Simulation summary

According to MACE-MPA-0 (machine-learned potential), a silicon-for-carbon substitution (site 3 of 3) in TaNb₅C₆ (space group P3̄m1, #164) (1-in-24 replacement) has a substitution energy E_sub of 2.19 eV.

According to DFT-PBEsol, InGeO3 (space group P-31m) (remark: without LO-TO splitting) has a highest phonon wavenumber at q = 0 (without LO–TO splitting) of 740 cm^-1.

At the DFT (r2SCAN) level, the (110) face of YScN₂ (space group I4₁/amd, #141) (t_film = 6.6 Å) shows a theoretical band gap E_g of 1.44 eV.

At the DFT-PBEsol level, MgPt₂Al (space group I4/mmm, #139) shows an elastic stiffness coefficient c13 of 146.8 GPa, an elastic stiffness coefficient c33 of 220.7 GPa, an elastic stiffness coefficient c44 of 91.50 GPa, a Poisson's ratio (Hill) of 0.327, a polycrystalline longitudinal elastic wave velocity v_l of 4.593 km s⁻¹ and a v_t (polycrystal) of 2.331 km s⁻¹.